Computed values

compound; space group; functional; remark; result; experiment
CsCl-type YbMg; -; r2SCAN; -; cell volume per atom 28.7 Å^3/atom; -
rhombohedral Ta3Nb3Au2; R32; r2SCAN; -; cell volume per atom 17.7 Å^3/atom; -
orthorhombic PbNdO2I; Cmcm; PBE; -; cell volume per atom 23.9 Å^3/atom; -
orthorhombic K2IrBrF5; Cmcm; r2SCAN; the magnetic order is undecided; net spin moment 0.00 μB/atom; -
orthorhombic Mg(OH)2; Pmn21; r²SCAN+D3; -; enthalpy of formation -1.85 eV atom⁻¹; Mg(OH)2 (amorphous): formation enthalpy -220 kcal/mol (298 K, precipitated)
Ba4Lu2Ti2O11; Fmm2; HSE06; -; enthalpy of formation -3.22 eV atom⁻¹; -
orthorhombic AsF3; Pnma; PBE+D3; -; net spin moment 0.00 μB/atom; -
tetragonal CuZn2GaS4; I-42m; r2SCAN; -; "density 4.27 g/cm^3; ΔE vs. competing phases 3 meV per atom; cohesive energy (E_coh) 3.53 eV atom⁻¹"; -
hexagonal RbAgSe; P-6m2; r²SCAN+rVV10; -; "density 5.20 g/cm^3; ΔE vs. competing phases 9 meV per atom; cohesive energy (E_coh) 3.03 eV atom⁻¹"; -
RbS; P3121; r²SCAN+rVV10; -; "shear modulus μ 6 GPa; Young's modulus 17 GPa"; -
trigonal Tl2Pb3Se4; P-3m1; r²SCAN+rVV10; -; calculated bandgap 0.42 eV; -
rhombohedral K3GaF4; R3m; r²SCAN+rVV10; -; calculated bandgap 3.69 eV; -